DFT results

With r2SCAN, we obtain for a N_O-N_O pair in rhombohedral LaAlO3 [No. 167] (charge 0, C1 symmetry, local vibrational mode: the only one found about its light atoms) (remark: its lab check passed, but had no case like this) an isotope shift of the harmonic wavenumber (¹⁵N in place of ¹⁴N at both of the defect's N) of -6.5 cm-1.

Calculations on Mo(N(CH3)2)4(NH2)* → Mo(N(CH3)2)4* + NH2* over Mo/N-terminated β-Mo2N(001) with harmonic transition-state theory on RPBE//rev-vdW-DF2 yield a log10 of the forward rate constant in s⁻¹ (200 °C) of 4.3, a log10 of the forward rate constant in s⁻¹ (300 °C) of 6.0, a log10 of the forward rate constant in s⁻¹ (400 °C) of 7.1 and a log10 of the backward rate constant in s⁻¹ (300 °C, per site at unit coverages) of 4.6.

With HSE06-D3(BJ) on r2SCAN+rVV10 geometries, we obtain for one C atom on free-standing monolayer h-BN with a single N vacancy (the relaxed defect's two sides differ, and one is called the upper) (remark: barely checked against measurements) an energy relative to an adatom on the pristine sheet (at its deepest site) of -10.47 eV.

With HISS, we obtain for self-trapped holes (a peroxide at charge +2) in amorphous In-Ga-Zn oxide (In:Ga:Zn = 2:1:2) (on atoms within a few Å of an O site at the top of the valence band, originally bonded to Zn at 1.91 Å, Zn at 1.95 Å, In at 2.04 Å, Zn at 2.22 Å) (remark: a learned potential made the glass; not checked against measurements, and a related check on crystals missed; a single hole may be bound too weakly; one site in one model) an effective correlation energy U of -0.50 eV.

With HSE06 ΔSCF on r2SCAN geometries, we obtain for the nearest metal to an H on metal at an O vacancy holding one H (charge -1; with two electrons trapped on metals) in low-density a-InGaZnO4 (ρ = 5.53 g/cm³) (remark: not checked against measurements; a learned potential made the glass; without the cell's charged background, about 0.2 eV higher per unit of positive charge; some sites may ionize in a larger cell; some sites aren't minima in HSE06; some sites include a lasting rearrangement of the glass; most sites are probably less stable than at charge +1) a core-level Ga 2p binding-energy shift (relative to its element's mean in the defect-free film, mean over 15 sites where that is Ga) of -0.05 eV, a core-level Ga 2p binding-energy shift (relative to its element's mean in the defect-free film, lowest of 15 sites where that is Ga) of -0.47 eV and a core-level Ga 2p binding-energy shift (relative to its element's mean in the defect-free film, highest of 15 sites where that is Ga) of 0.89 eV.

Calculations on the gas-phase protolysis NiCp2 + CH3C(O)OH → Ni(CH3C(O)O)Cp + CpH with ωB97X-D3(BJ) yield a reaction entropy at 298 K and 1 bar of 30.6 J/(mol K) and a zero-point contribution to the reaction enthalpy of -3.3 kJ/mol.

Calculations on an adatom of Mo on free-standing monolayer MoSi2N4 with HSE06 (remark: not checked against measurements) yield a formation energy when neutral (from bcc Mo) of 5.26 eV.

Calculations on an O atom (in Br2HHfO; bonded to H and Hf, and to Hf of the surface) of the adsorbed product of the step O-HfBr3* + H2O → O-HfBr2(OH)* + HBr (earlier: HfBr4 binds at O-H and loses Br as HBr) on hydroxylated monoclinic HfO2(-111), with 2.3 terminal OH and 2.3 bridging OH per nm² (coverage 0.76 per nm²) with r2SCAN ΔSCF on r2SCAN+rVV10 geometries (remark: not checked against measurements; the product may have lower forms) yield a core-level O 1s binding-energy shift (relative to O bonded to 2 H in gaseous H2O) of -3.14 eV, an initial-state part of the O 1s shift (relative to O bonded to 2 H in gaseous H2O) of 0.19 eV and a final-state (screening) part of the O 1s shift (relative to O bonded to 2 H in gaseous H2O) of -3.33 eV.

With r2SCAN ΔSCF, we obtain for a C_B-Vac_N pair in h-BN [No. 194] (at the measured lattice, charge 0, atom: N with 1 C at 1.38 Å and 2 B at 1.46 to 1.47 Å, 1.4 Å from the defect) (remark: such values missed their lab check) a core-level N 1s binding-energy shift (relative to the perfect crystal) of 0.70 eV, an initial-state part of the N 1s shift (relative to the perfect crystal) of 0.95 eV and a final-state (screening) part of the N 1s shift (relative to the perfect crystal) of -0.25 eV.

Calculations on an O atom (bonded to 1 In and 2 Ga; 3.21 Å from the defect) at interstitial H (charge +1; as a hydroxyl; nearest metals Ga at 2.5 Å, In at 2.6 Å, Ga at 2.6 Å, In at 2.7 Å and In at 2.9 Å) in amorphous indium-gallium oxide (1:2 In:Ga) with HSE06 on r2SCAN geometries (remark: such values missed their lab check; a learned potential made the glass) yield a quadrupole coupling C_Q of ¹⁷O of 6.42 MHz.

With r2SCAN+rVV10, we obtain for a single Mn adatom on Cu(111) under 1.5% of biaxial tension (remark: not checked against measurements) a hopping diffusion barrier in the easiest direction of 0.030 eV.

With ωB97X-D3(BJ), we obtain for the transition state of the gas-phase ligand exchange TaH3Cp2 + Zn(C2H5)2 → TaH2(C2H5)Cp2 + ZnH(C2H5) (singlet path) a Zn-H distance (forming bond) of 1.72 Å and a Zn-H Mayer bond order (forming bond) of 0.44.

With HSE06, we obtain for interstitial F near the interface of amorphous Al2O3 on amorphous InGaZnO4 (0.2 Å into the amorphous Al2O3 from interface 1, bonded to 2 Al at charge +1, bonded to 3 Al at charge -1) (remark: one site in one model; includes a wider rearrangement of the stack; involves a charge at which the stack's own anions bond to each other; the defect moves or rebonds away from this site; this method missed its lab check) an effective correlation energy U (charge 0) of -0.76 eV.

With rev-vdW-DF2 on r2SCAN+rVV10 geometries, we obtain for the reaction Si-CH3 + H2S → Si-SH + CH4 of one molecule with one Si-CH3 bond in amorphous SiC:H with a hydrogen content of 42 at.% (simulation cell Si40C44H60) (at one 1.85 Å bond picked for a low transition state, with the attacked Si bonded to 4 C, and the leaving C to 3 H and 1 Si at angles of 105°, 111° and 116° to the bond) (remark: barely checked against measurements; the glass is a bond-switching model; probably about 0.2 eV too low, to judge by coupled cluster on molecules) a transition-state energy (relative to the free gas and the empty glass) of 1.85 eV and an activation barrier (from the molecule's lowest state beside the bond) of 1.73 eV.

Calculations on the reaction SiF4* → SiF3* + F* on Ru/Si-terminated CsCl-type RuSi(110) precovered with 3.1 Cl per nm² (0.97 nm² cell) with r2SCAN+rVV10//rev-vdW-DF2 (remark: not checked against measurements) yield a reaction energy (each species adsorbed separately) of -0.36 eV.

Calculations on the point defect Ni_Ti in tetragonal SrTiO3 [No. 140] (net spin 0 μB at charge 0 and 1 μB at charge -1) with r2SCAN (remark: one charge is never the lowest (negative U); depends on the cell's size; may include a distortion of the host itself; such values missed their lab check) yield a relaxation energy (charge 0, from the geometry of charge -1) of 0.91 eV, a Huang Rhys factor (charge 0, from the geometry of charge -1) of 19, an effective phonon energy (charge 0, along the 0/-1 configuration coordinate) of 39 meV, a relaxation energy (charge -1, from the geometry of charge 0) of 1.03 eV, a Huang Rhys factor (charge -1, from the geometry of charge 0) of 20 and an effective phonon energy (charge -1, along the 0/-1 configuration coordinate) of 44 meV.